| crystal | symmetry | method | V/N [Å3/atom] |
|---|---|---|---|
| trigonal Sr5CaZn4Ga2 | P3m1 | DFT-PBEsol | 27.3 |
| rhombohedral SrNi3 | R-3m | DFT-r2SCAN | 15.4 |
| TaNbVW9 | Imm2 | DFT-r2SCAN | 16.0 |
| tetragonal Pd3CuIn2 | P4/mmm | PET-OMat-S (machine-learned potential) | 16.5 |